Calculated properties

Within r2SCAN, GaSnTaO6 [P-31c] is found to have a CBM effective mass of 0.82 mₑ. Cs3Pr(PO4)2 [P-3m1, No. 164] was studied in r2SCAN, where its CBM effective mass equals 0.77 mₑ. Ba2V(BO3)2 [C2/m, No. 12] was studied in r2SCAN+U, where its CBM effective mass equals 1.30 mₑ. Within r2SCAN+U+rVV10, KAgCoBr4 [I-4] is found to have a CBM effective mass of 26.00 mₑ. Within r2SCAN, CsAg3S2 [C2/m, No. 12] is found to have a CBM effective mass of 0.30 mₑ. Within r2SCAN, BaPbO2 [P21/c, No. 14] is found to have a CBM effective mass of 0.45 mₑ. NaLi2TaO4 [I-42m, No. 121] was studied in r2SCAN, where its CBM effective mass equals 0.81 mₑ. C20H15NO [P-1, No. 2] was studied in r2SCAN+rVV10, where its CBM effective mass equals 6.90 mₑ. Within r2SCAN, CsGaHP3O10 [Pca21] is found to have a CBM effective mass of 0.51 mₑ. Within r2SCAN+rVV10, Na3ScCr2Te6 [C2/m, No. 12] is found to have a CBM effective mass of 2.70 mₑ. RbCa2Br5 [Immm, No. 71] was studied in r2SCAN+rVV10, where its CBM effective mass equals 0.79 mₑ. MnIBr [P21/c, No. 14] was studied in r2SCAN+U+rVV10, where its CBM effective mass equals 1.40 mₑ. Within r2SCAN, LiNd3SiS7 [P63, No. 173] is found to have a CBM effective mass of 0.85 mₑ. Within r2SCAN+rVV10, C18H16Cl2N4O2S2 [P-1] is found to have a CBM effective mass of 2.70 mₑ. Within r2SCAN, CaCuF6 [P-1, No. 2] is found to have a CBM effective mass of 15.00 mₑ. Na2CoTeO6 [Cc] was studied in r2SCAN+U, where its CBM effective mass equals 15.00 mₑ.